Q: What does LAK on r2SCAN geometries give for an O atom (neighbours Ga at 1.83 Å (which has 4 O), Ga at 1.84 Å (3 O), Zn at 1.95 Å (4 O); 2.42 Å from the defect) at an O vacancy (charge +1; the missing O was bonded to 2 In and 1 Ga; nearest metals Ga at 1.8 Å, In at 2.5 Å, In at 2.5 Å, Zn at 2.9 Å and Ga at 3.0 Å) in In-Ga-Zn oxide (amorphous, 2:3:1 metal atomic ratio) (remark: not checked against measurements; a learned potential made the glass; it may ionize in a larger cell; this form is never the stable one in HSE06)?
A: The isotropic ¹⁷O hyperfine coupling is -108 MHz, the principal ¹⁷O hyperfine value (smallest in size) is -99.0 MHz, the principal ¹⁷O hyperfine value (middle in size) is -99.0 MHz and the principal ¹⁷O hyperfine value (largest in size) is -127 MHz.

Q: What does LAK on r2SCAN geometries give for an O atom (neighbours Ga at 1.88 Å (which has 3 O), In at 2.15 Å (6 O), In at 2.16 Å (5 O); 2.87 Å from the defect) at an O vacancy (charge +1; the missing O was bonded to 1 In and 2 Ga; nearest metals Ga at 1.8 Å, In at 2.0 Å, Ga at 2.2 Å, Zn at 3.4 Å and In at 3.6 Å) in In-Ga-Zn oxide (amorphous, 2:1:1 metal atomic ratio) (remark: not checked against measurements; a learned potential made the glass; this form is never the stable one in HSE06)?
A: The isotropic ¹⁷O hyperfine coupling is -49.9 MHz, the principal ¹⁷O hyperfine value (smallest in size) is -41.6 MHz, the principal ¹⁷O hyperfine value (middle in size) is -41.8 MHz and the principal ¹⁷O hyperfine value (largest in size) is -66.2 MHz.

Task: estimate the r²SCAN result for an O atom (neighbours Ga at 1.84 Å (which has 4 O), Ga at 1.86 Å (3 O), Zn at 1.94 Å (4 O); 3.36 Å from the defect) at an O vacancy holding one H (charge 0; as H on metal; the missing O was bonded to 3 Ga; nearest metals Ga at 1.7 Å, Ga at 2.2 Å, Ga at 2.3 Å, Zn at 3.2 Å and Ga at 3.5 Å) in amorphous oxide of Ga and Zn in the atomic ratio 5:1 (remark: not checked against measurements; a learned potential made the glass; this form is never the stable one in HSE06).
Answer: isotropic ¹⁷O hyperfine coupling -73.2 MHz, principal ¹⁷O hyperfine value (smallest in size) -62.9 MHz, principal ¹⁷O hyperfine value (middle in size) -63.1 MHz and principal ¹⁷O hyperfine value (largest in size) -93.5 MHz

Task: estimate the HSE06 on r2SCAN geometries result for an O atom (neighbours Zn at 1.93 Å (which has 3 O), Zn at 2.02 Å (4 O), In at 2.17 Å (6 O), In at 2.31 Å (6 O); 2.81 Å from the defect) at an O vacancy (charge +1; the missing O was bonded to 4 Zn; nearest metals Zn at 1.9 Å, Zn at 1.9 Å, Zn at 2.0 Å, Zn at 2.4 Å and Zn at 3.4 Å) in amorphous oxide of In and Zn in the atomic ratio 1:2 (remark: not checked against measurements; a learned potential made the glass; it may ionize in a larger cell; this form is never the stable one in HSE06).
Answer: isotropic ¹⁷O hyperfine coupling -45.3 MHz, principal ¹⁷O hyperfine value (smallest in size) -38.3 MHz, principal ¹⁷O hyperfine value (middle in size) -38.4 MHz and principal ¹⁷O hyperfine value (largest in size) -59.4 MHz

Task: estimate the r²SCAN result for an O atom (neighbours Zn at 1.95 Å (which has 4 O), In at 2.16 Å (5 O), In at 2.17 Å (5 O); 3.26 Å from the defect) at an O vacancy holding one H (charge 0; as H on metal; the missing O was bonded to 1 In, 1 Ga and 2 Zn; nearest metals In at 2.0 Å, In at 2.0 Å, Zn at 2.1 Å, Ga at 2.6 Å and Zn at 3.3 Å) in In-Ga-Zn oxide (amorphous, 1:1:2 metal atomic ratio) (remark: not checked against measurements; a learned potential made the glass; it may ionize in a larger cell; this form is never the stable one in HSE06).
Answer: isotropic ¹⁷O hyperfine coupling -80.0 MHz, principal ¹⁷O hyperfine value (smallest in size) -72.0 MHz, principal ¹⁷O hyperfine value (middle in size) -72.0 MHz and principal ¹⁷O hyperfine value (largest in size) -95.0 MHz

Q: What does LAK on r2SCAN geometries give for an O atom (neighbours Ga at 1.86 Å (which has 4 O), Ga at 1.87 Å (3 O), Ga at 1.99 Å (4 O); 3.68 Å from the defect) at an O vacancy holding one H (charge 0; as H on metal; the missing O was bonded to 1 In and 2 Ga; nearest metals In at 1.9 Å, Ga at 2.0 Å, Ga at 2.3 Å, Ga at 3.2 Å and Ga at 3.6 Å) in amorphous In-Ga oxide (In:Ga = 1:5) (remark: not checked against measurements; a learned potential made the glass; this form is never the stable one in HSE06)?
A: The isotropic ¹⁷O hyperfine coupling is -84.0 MHz, the principal ¹⁷O hyperfine value (smallest in size) is -68.0 MHz, the principal ¹⁷O hyperfine value (middle in size) is -68.0 MHz and the principal ¹⁷O hyperfine value (largest in size) is -116 MHz.

Task: estimate the LAK on r2SCAN geometries result for an O atom (neighbours Ga at 1.82 Å (which has 4 O), Zn at 1.89 Å (4 O), Zn at 1.90 Å (4 O); 2.8 Å from the defect) at an O vacancy (charge +1; the missing O was bonded to 2 Ga and 2 Zn; nearest metals Zn at 1.6 Å, Ga at 1.8 Å, Ga at 2.3 Å, Zn at 2.4 Å and Ga at 3.4 Å) in In-Ga-Zn oxide (amorphous, 1:3:2 metal atomic ratio) (remark: not checked against measurements; a learned potential made the glass; this form is never the stable one in HSE06).
Answer: isotropic ¹⁷O hyperfine coupling -41.9 MHz, principal ¹⁷O hyperfine value (smallest in size) -31.1 MHz, principal ¹⁷O hyperfine value (middle in size) -31.3 MHz and principal ¹⁷O hyperfine value (largest in size) -63.2 MHz

Q: What does LAK on r2SCAN geometries give for an O atom (neighbours Ga at 1.85 Å (which has 4 O), Ga at 1.87 Å (4 O), In at 2.25 Å (3 O); 2.93 Å from the defect) at an O vacancy holding one H (charge 0; as H on metal; the missing O was bonded to 2 In and 1 Zn; nearest metals In at 1.8 Å, In at 2.0 Å, In at 2.6 Å, Ga at 3.2 Å and Ga at 3.3 Å) in a-InGaZnO4 cooled at a rate of 270 × 10¹² K/s (remark: not checked against measurements; a learned potential made the glass; this form is never the stable one in HSE06)?
A: The isotropic ¹⁷O hyperfine coupling is -76.6 MHz, the principal ¹⁷O hyperfine value (smallest in size) is -65.6 MHz, the principal ¹⁷O hyperfine value (middle in size) is -65.9 MHz and the principal ¹⁷O hyperfine value (largest in size) is -98.2 MHz.

Q: What does r²SCAN give for an O atom (neighbours Ga at 1.83 Å (which has 4 O), Zn at 1.87 Å (3 O), Zn at 1.97 Å (4 O); 2.94 Å from the defect) at an O vacancy (charge +1; the missing O was bonded to 1 Ga and 2 Zn; nearest metals Zn at 1.6 Å, Ga at 1.8 Å, Zn at 2.4 Å, Ga at 3.2 Å and Zn at 3.4 Å) in amorphous oxide of Ga and Zn in the atomic ratio 1:2 (remark: not checked against measurements; a learned potential made the glass; this form is never the stable one in HSE06)?
A: The isotropic ¹⁷O hyperfine coupling is -25.5 MHz, the principal ¹⁷O hyperfine value (smallest in size) is -10.0 MHz, the principal ¹⁷O hyperfine value (middle in size) is -10.3 MHz and the principal ¹⁷O hyperfine value (largest in size) is -56.2 MHz.

Task: estimate the HSE06 on r2SCAN geometries result for an O atom (neighbours Zn at 1.89 Å (which has 3 O), Zn at 2.03 Å (4 O), Zn at 2.05 Å (4 O), In at 2.08 Å (5 O); 3.24 Å from the defect) at an O vacancy (charge +1; the missing O was bonded to 1 In, 1 Ga and 2 Zn; nearest metals Zn at 1.8 Å, Zn at 1.8 Å, In at 2.6 Å, Ga at 2.9 Å and Zn at 3.5 Å) in In-Ga-Zn oxide (amorphous, 5:1:6 metal atomic ratio) (remark: not checked against measurements; a learned potential made the glass; it may ionize in a larger cell; this form is never the stable one in HSE06).
Answer: isotropic ¹⁷O hyperfine coupling -40.1 MHz, principal ¹⁷O hyperfine value (smallest in size) -34.7 MHz, principal ¹⁷O hyperfine value (middle in size) -35.1 MHz and principal ¹⁷O hyperfine value (largest in size) -50.5 MHz

Q: What does r²SCAN give for an O atom (neighbours Ga at 1.82 Å (which has 3 O), Zn at 1.88 Å (4 O), Zn at 1.93 Å (4 O); 3.35 Å from the defect) at an O vacancy (charge +1; the missing O was bonded to 2 Ga and 1 Zn; nearest metals Ga at 1.8 Å, Zn at 2.1 Å, Ga at 2.6 Å, Zn at 3.2 Å and Ga at 3.5 Å) in amorphous oxide of Ga and Zn in the atomic ratio 1:1 (remark: not checked against measurements; a learned potential made the glass; this form is never the stable one in HSE06)?
A: The isotropic ¹⁷O hyperfine coupling is -49.3 MHz, the principal ¹⁷O hyperfine value (smallest in size) is -37.2 MHz, the principal ¹⁷O hyperfine value (middle in size) is -37.8 MHz and the principal ¹⁷O hyperfine value (largest in size) is -73.0 MHz.

Task: estimate the HSE06 on r2SCAN geometries result for an O atom (neighbours Ga at 1.88 Å (which has 4 O), Ga at 1.89 Å (4 O), Ga at 2.30 Å (4 O); 5.26 Å from the defect) at an O vacancy holding one H (charge 0; as H on metal; the missing O was bonded to 1 Ga and 3 Zn; nearest metals Zn at 1.5 Å, Ga at 2.1 Å, Zn at 2.6 Å, Zn at 3.1 Å and Ga at 3.2 Å) in In-Ga-Zn oxide (amorphous, 1:3:6 metal atomic ratio) (remark: not checked against measurements; a learned potential made the glass; this form is never the stable one in HSE06).
Answer: isotropic ¹⁷O hyperfine coupling -74.0 MHz, principal ¹⁷O hyperfine value (smallest in size) -58.0 MHz, principal ¹⁷O hyperfine value (middle in size) -58.0 MHz and principal ¹⁷O hyperfine value (largest in size) -107 MHz

Task: estimate the r²SCAN result for an O atom (neighbours In at 2.06 Å (which has 6 O), In at 2.07 Å (4 O), In at 2.25 Å (6 O); 2.73 Å from the defect) at an O vacancy (charge +1; the missing O was bonded to 1 In and 3 Zn; nearest metals In at 1.9 Å, Zn at 2.2 Å, Zn at 2.5 Å, Zn at 2.5 Å and In at 3.3 Å) in amorphous oxide of In and Zn in the atomic ratio 1:3 (remark: not checked against measurements; a learned potential made the glass; it may ionize in a larger cell; this form is never the stable one in HSE06).
Answer: isotropic ¹⁷O hyperfine coupling -64.7 MHz, principal ¹⁷O hyperfine value (smallest in size) -56.7 MHz, principal ¹⁷O hyperfine value (middle in size) -56.9 MHz and principal ¹⁷O hyperfine value (largest in size) -80.6 MHz

Task: estimate the r²SCAN result for an O atom (neighbours Ga at 1.98 Å (which has 5 O), In at 2.11 Å (5 O), In at 2.31 Å (5 O), In at 2.33 Å (4 O); 2.78 Å from the defect) at an O vacancy (charge +1; the missing O was bonded to 2 In and 1 Ga; nearest metals In at 2.0 Å, In at 3.0 Å, Ga at 3.1 Å, Ga at 3.2 Å and Ga at 3.3 Å) in amorphous oxide of In and Ga in the atomic ratio 1:1 (remark: not checked against measurements; a learned potential made the glass; this form is never the stable one in HSE06).
Answer: isotropic ¹⁷O hyperfine coupling -73.8 MHz, principal ¹⁷O hyperfine value (smallest in size) -63.4 MHz, principal ¹⁷O hyperfine value (middle in size) -63.4 MHz and principal ¹⁷O hyperfine value (largest in size) -94.5 MHz

Task: estimate the LAK on r2SCAN geometries result for an O atom (neighbours Ga at 1.86 Å (which has 4 O), Zn at 2.05 Å (4 O), Zn at 2.10 Å (5 O), Ga at 2.14 Å (5 O); 5.52 Å from the defect) at an O vacancy holding one H (charge 0; as H on metal; the missing O was bonded to 2 Ga; nearest metals Ga at 1.8 Å, Ga at 2.5 Å, Zn at 2.7 Å, Ga at 2.8 Å and Zn at 3.0 Å) in In-Ga-Zn oxide (amorphous, 1:4:1 metal atomic ratio) (remark: not checked against measurements; a learned potential made the glass; this form is never the stable one in HSE06).
Answer: isotropic ¹⁷O hyperfine coupling -62.7 MHz, principal ¹⁷O hyperfine value (smallest in size) -49.4 MHz, principal ¹⁷O hyperfine value (middle in size) -49.5 MHz and principal ¹⁷O hyperfine value (largest in size) -89.3 MHz

Task: estimate the r²SCAN result for an O atom (neighbours Ga at 1.83 Å (which has 3 O), In at 2.13 Å (5 O), In at 2.31 Å (5 O); 2.75 Å from the defect) at an O vacancy (charge +1; the missing O was bonded to 1 Ga and 2 Zn; nearest metals Ga at 1.8 Å, Zn at 2.0 Å, Zn at 2.2 Å, In at 2.9 Å and Ga at 3.4 Å) in In-Ga-Zn oxide (amorphous, 5:1:3 metal atomic ratio) (remark: not checked against measurements; a learned potential made the glass; this form is never the stable one in HSE06).
Answer: isotropic ¹⁷O hyperfine coupling -29.4 MHz, principal ¹⁷O hyperfine value (smallest in size) -18.4 MHz, principal ¹⁷O hyperfine value (middle in size) -18.8 MHz and principal ¹⁷O hyperfine value (largest in size) -50.9 MHz

Q: What does HSE06 on r2SCAN geometries give for an O atom (neighbours Ga at 1.88 Å (which has 4 O), In at 2.11 Å (5 O), In at 2.14 Å (5 O); 2.93 Å from the defect) at an O vacancy (charge +1; the missing O was bonded to 4 In; nearest metals In at 2.2 Å, In at 2.3 Å, In at 2.3 Å, Ga at 3.3 Å and Ga at 3.6 Å) in amorphous oxide of In and Ga in the atomic ratio 1:2 (remark: not checked against measurements; a learned potential made the glass; it may ionize in a larger cell; this form is never the stable one in HSE06)?
A: The isotropic ¹⁷O hyperfine coupling is -102 MHz, the principal ¹⁷O hyperfine value (smallest in size) is -88.0 MHz, the principal ¹⁷O hyperfine value (middle in size) is -89.0 MHz and the principal ¹⁷O hyperfine value (largest in size) is -129 MHz.

Task: estimate the LAK on r2SCAN geometries result for an O atom (neighbours Zn at 1.99 Å (which has 4 O), In at 2.17 Å (5 O), In at 2.17 Å (6 O), In at 2.22 Å (4 O); 2.69 Å from the defect) at an O vacancy holding one H (charge 0; as H on metal; the missing O was bonded to 3 In and 1 Zn; nearest metals In at 2.0 Å, In at 2.1 Å, Zn at 2.4 Å, Zn at 3.2 Å and Zn at 3.2 Å) in In-Ga-Zn oxide (amorphous, 2:1:3 metal atomic ratio) (remark: not checked against measurements; a learned potential made the glass; it may ionize in a larger cell; this form is never the stable one in HSE06).
Answer: isotropic ¹⁷O hyperfine coupling -95.0 MHz, principal ¹⁷O hyperfine value (smallest in size) -84.0 MHz, principal ¹⁷O hyperfine value (middle in size) -84.0 MHz and principal ¹⁷O hyperfine value (largest in size) -118 MHz

Q: What does r²SCAN give for an O atom (neighbours Ga at 1.87 Å (which has 5 O), Ga at 2.00 Å (5 O), In at 2.25 Å (6 O); 2.87 Å from the defect) at an O vacancy holding one H (charge 0; as H on metal; the missing O was bonded to 1 In, 1 Ga and 1 Zn; nearest metals Ga at 1.9 Å, In at 2.0 Å, Zn at 2.3 Å, In at 2.8 Å and Ga at 3.0 Å) in amorphous In-Ga-Zn oxide (In:Ga:Zn = 3:2:1) (remark: not checked against measurements; a learned potential made the glass; it may ionize in a larger cell; this form is never the stable one in HSE06)?
A: The isotropic ¹⁷O hyperfine coupling is -41.0 MHz, the principal ¹⁷O hyperfine value (smallest in size) is -34.4 MHz, the principal ¹⁷O hyperfine value (middle in size) is -34.5 MHz and the principal ¹⁷O hyperfine value (largest in size) is -54.1 MHz.

Q: What does HSE06 on r2SCAN geometries give for an O atom (neighbours Ga at 1.80 Å (which has 3 O), Zn at 1.98 Å (4 O), In at 2.13 Å (6 O); 2.23 Å from the defect) at an O vacancy (charge +1; the missing O was bonded to 2 In and 1 Ga; nearest metals Ga at 1.7 Å, In at 2.2 Å, In at 2.4 Å, Ga at 3.2 Å and Zn at 3.4 Å) in In-Ga-Zn oxide (amorphous, 3:1:2 metal atomic ratio) (remark: not checked against measurements; a learned potential made the glass; it may ionize in a larger cell; this form is never the stable one in HSE06)?
A: The isotropic ¹⁷O hyperfine coupling is -38.1 MHz, the principal ¹⁷O hyperfine value (smallest in size) is -27.1 MHz, the principal ¹⁷O hyperfine value (middle in size) is -27.4 MHz and the principal ¹⁷O hyperfine value (largest in size) is -59.7 MHz.

Task: estimate the HSE06 on r2SCAN geometries result for an O atom (neighbours In at 2.07 Å (which has 4 O), In at 2.08 Å (5 O), In at 2.10 Å (6 O); 3.32 Å from the defect) at an O vacancy (charge +1; the missing O was bonded to 3 In; nearest metals In at 2.1 Å, In at 2.1 Å, In at 2.5 Å, Zn at 2.9 Å and In at 3.3 Å) in In-Ga-Zn oxide (amorphous, 4:2:3 metal atomic ratio) (remark: not checked against measurements; a learned potential made the glass; it may ionize in a larger cell; this form is never the stable one in HSE06).
Answer: isotropic ¹⁷O hyperfine coupling -70.5 MHz, principal ¹⁷O hyperfine value (smallest in size) -60.0 MHz, principal ¹⁷O hyperfine value (middle in size) -60.4 MHz and principal ¹⁷O hyperfine value (largest in size) -91.0 MHz

Task: estimate the HSE06 on r2SCAN geometries result for an O atom (neighbours Ga at 1.81 Å (which has 4 O), Ga at 1.87 Å (5 O), Zn at 2.13 Å (4 O); 2.39 Å from the defect) at interstitial H (charge 0; as H on metal; nearest metals Zn at 1.8 Å, Zn at 1.9 Å, Zn at 2.8 Å, Zn at 3.1 Å and Ga at 3.3 Å) in amorphous oxide of Ga and Zn in the atomic ratio 2:1 (remark: a learned potential made the glass; this form is never the stable one in HSE06).
Answer: isotropic ¹⁷O hyperfine coupling -35.9 MHz, principal ¹⁷O hyperfine value (smallest in size) -26.4 MHz, principal ¹⁷O hyperfine value (middle in size) -26.4 MHz and principal ¹⁷O hyperfine value (largest in size) -54.9 MHz

Task: estimate the r²SCAN result for an O atom (neighbours Ga at 1.89 Å (which has 3 O), In at 2.22 Å (5 O), In at 2.27 Å (6 O), In at 2.36 Å (5 O); 2.65 Å from the defect) at an O vacancy (charge +1; the missing O was bonded to 3 In and 1 Ga; nearest metals Ga at 1.8 Å, In at 2.3 Å, In at 2.4 Å, In at 3.2 Å and In at 3.7 Å) in amorphous In-Ga oxide (In:Ga = 3:1) (remark: not checked against measurements; a learned potential made the glass; it may ionize in a larger cell; this form is never the stable one in HSE06).
Answer: isotropic ¹⁷O hyperfine coupling -85.0 MHz, principal ¹⁷O hyperfine value (smallest in size) -74.0 MHz, principal ¹⁷O hyperfine value (middle in size) -75.0 MHz and principal ¹⁷O hyperfine value (largest in size) -107 MHz

Task: estimate the LAK on r2SCAN geometries result for an O atom (neighbours Ga at 1.84 Å (which has 4 O), Zn at 2.02 Å (4 O), In at 2.19 Å (6 O), In at 2.46 Å (5 O); 2.84 Å from the defect) at an O vacancy (charge +1; the missing O was bonded to 1 In, 1 Ga and 1 Zn; nearest metals In at 1.9 Å, Zn at 2.0 Å, Ga at 2.7 Å, Zn at 3.4 Å and Ga at 3.5 Å) in amorphous In-Ga-Zn oxide (In:Ga:Zn = 1:2:1) (remark: not checked against measurements; a learned potential made the glass; it may ionize in a larger cell; this form is never the stable one in HSE06).
Answer: isotropic ¹⁷O hyperfine coupling -94.0 MHz, principal ¹⁷O hyperfine value (smallest in size) -84.0 MHz, principal ¹⁷O hyperfine value (middle in size) -84.0 MHz and principal ¹⁷O hyperfine value (largest in size) -114 MHz

Task: estimate the HSE06 on r2SCAN geometries result for an O atom (neighbours Ga at 1.87 Å (which has 4 O), Ga at 1.98 Å (5 O), Ga at 2.10 Å (6 O); 3.21 Å from the defect) at an O vacancy (charge +1; the missing O was bonded to 3 Ga; nearest metals Ga at 1.9 Å, Ga at 2.4 Å, Ga at 3.0 Å, Ga at 3.2 Å and Ga at 3.7 Å) in amorphous Ga2O3 (remark: not checked against measurements; a learned potential made the glass; this form is never the stable one in HSE06).
Answer: isotropic ¹⁷O hyperfine coupling -52.6 MHz, principal ¹⁷O hyperfine value (smallest in size) -44.6 MHz, principal ¹⁷O hyperfine value (middle in size) -44.7 MHz and principal ¹⁷O hyperfine value (largest in size) -68.5 MHz